Q: What does r²SCAN+U give for Cl6CrLiNa2 [R3]?
A: The hole effective density of states (Nv) at 300 K is 4.7e+20 cm⁻³, the ΔE to next VB (same spin) is 0.01 eV and the energy spacing ΔE between the α- and β-spin valence-band tops is 0.23 eV.

Q: What does r²SCAN+rVV10 give for C4H12F3FeN2O4S [P-1]?
A: The incompressibility is 30 GPa.

Task: estimate the r²SCAN+rVV10 shifted to the HSE06 gap result for CsLiPb2Cl6 [P1].
Answer: RI (long-wavelength limit) 1.91, electronic part of the relative permittivity (εel) 3.64, real refractive index (589 nm) 1.98, long-wavelength Δn 0.084, birefringence at 589 nm 0.103 and Abbe value 18

Task: estimate the r²SCAN+rVV10 result for Cd2H2Mg3O6 [P-3m1].
Answer: theoretical energy gap 2.5 eV

Task: estimate the r2SCAN result for La2Mg4IrPd [Amm2].
Answer: number of 5d electrons per lanthanum atom in filled states 2.6, centroid of the occupied La 5d PDOS (EF = 0) -1.95 eV, number of 4f electrons per lanthanum atom in filled states 0.2, centroid of the occupied La 4f PDOS (EF = 0) -1.52 eV, number of 5d electrons per iridium atom in filled states 8.5 and centroid of the occupied Ir 5d PDOS (EF = 0) -2.30 eV

Q: What does r²SCAN+rVV10 give for Br6Cs2IrRb [Fm-3m]?
A: The mean Cs Bader volume is 42.1 Å3, the mean Rb Bader volume is 25.1 Å3, the mean Ir Bader volume is 16.2 Å3 and the mean Br Bader volume is 38.6 Å3.

Q: What does r²SCAN+U give for FeLi2O7P2 [P2_1]?
A: The mean atoms-in-molecules (AIM) charge on Li is 0.91 e, the mean atoms-in-molecules (AIM) charge on Fe is 1.56 e, the mean atoms-in-molecules (AIM) charge on P is 3.88 e and the mean atoms-in-molecules (AIM) charge on O is -1.59 e.

Q: What does r²SCAN+rVV10 give for MgSO4·5H2O [P-1]?
A: The E_hull is 0.0 meV atom⁻¹, the cohesive energy of the solid is 3.97 eV/atom and the crystallographic density Dx is 2.00 g/cm^3.
When it is measured, the density is 1.904 g/cm³ (pentahydrite, X-ray).

Q: What does HSE06 give for CdF6Rb2Sr [Fm-3m]?
A: The theoretical Eg (direct) is 7.30 eV and the theoretical band gap with SOC is 6.75 eV.

Task: estimate the r²SCAN+U result for As2Co2O8Sr [R-3].
Answer: in-plane (ab) electron effective mass 0.38 m_0 and electron mass parallel to the c-axis 0.47 m_0

Task: estimate the r2SCAN result for Ni7PdRh2 [P-1].
Answer: density of states at the Fermi energy 0.99 per eV per atom

Q: What does r2SCAN give for LaPPd [I4_1md]?
A: The interband contribution to ε2 at 3 eV is 12 and the interband contribution to ε2 at 5 eV is 8.4.

Q: What does r2SCAN give for Ni9Sc2Sr [R-3m]?
A: The E_f is -0.2 eV/atom.

Task: estimate the r2SCAN result for Zr3Al2O [P4132] (remark: metallic, and in good metals electrons carry most of the heat).
Answer: Pugh's ratio B/G 1.57, longitudinal wave velocity 6.83 km s⁻¹, speed of sound (transverse waves) 4.01 km s⁻¹, average elastic wave velocity vm 4.45 km s⁻¹, θD 518 K and minimal lattice thermal conductivity (k_min) 1.3 W/(m·K)

Q: What does r²SCAN shifted to the HSE06 gap give for CuPt2S4 [P2/m]?
A: The 589 nm refractive index for polarization 45° off the c-axis is 4.38, the refractive index at 589 nm in a direction 20° from the a axis is 5.48 and the refractive index along the b axis at 589 nm is 4.75.

Task: estimate the r2SCAN result for La2O5PtRa [P4/mbm].
Answer: in-plane (ab) electron effective mass 0.67 m_0 and electron mass parallel to the c-axis 1.5 m_0

Q: What does r2SCAN give for TiNiZn5 [P4/mmm]?
A: The magnetic moment is 0.0 μB per atom.

Task: estimate the r²SCAN+rVV10 result for AgP2ScSe6 [P-31c].
Answer: C11 77.8 GPa, C12 34.4 GPa, C13 10.3 GPa, C33 29.8 GPa, C44 10.6 GPa and C15 -3.5 GPa

Task: estimate the r²SCAN+rVV10 result for Sr4YSe5 [I4/m].
Answer: interband contribution to ε2 at 3 eV 0.18 and interband contribution to ε2 at 5 eV 5.7

Q: What does r2SCAN give for La3NiSi3 [Imm2]?
A: The mean atoms-in-molecules (AIM) charge on La is 1.33 e, the mean atoms-in-molecules (AIM) charge on Ni is -0.80 e and the mean atoms-in-molecules (AIM) charge on Si is -1.06 e.

Q: What does r2SCAN give for CuDy2S4Tl [Cmcm]?
A: The conduction-band effective mass is 0.64 m_0.

Q: What does r²SCAN+rVV10 give for PuTe4Tl5 [C2/m]?
A: The NN Pu–Te separation is 3.11 angstrom, the NN Tl–Te separation is 3.18 angstrom and the minimum Tl–Tl interatomic distance is 3.41 angstrom.

Task: estimate the r²SCAN shifted to the HSE06 gap+SOC result for NaPb [I41/acd].
Answer: RI (long-wavelength limit) 5.57, electronic part of the relative permittivity (εel) 31.0, real refractive index (589 nm) 2.84, long-wavelength Δn 0.366, birefringence at 589 nm 0.379 and absorption threshold for vertical transitions at α = 1 μm⁻¹ 0.49 eV

Q: What does r2SCAN give for Cu3Se4 [C2/m] (remark: metallic, and in good metals electrons carry most of the heat)?
A: The Pugh's ratio B/G is 4.36, the longitudinal wave velocity is 3.96 km s⁻¹, the speed of sound (transverse waves) is 1.66 km s⁻¹, the average elastic wave velocity vm is 1.88 km s⁻¹, the θD is 211 K and the minimal lattice thermal conductivity (k_min) is 0.58 W/(m·K).